Computed values

Cu$_{2}$H [C2/m, monoclinic], neutral hydrogen-site vacancy, supercell size: 36 atoms, chemical potential limit: H-rich | DFT-PBE | formation energy -0.29 eV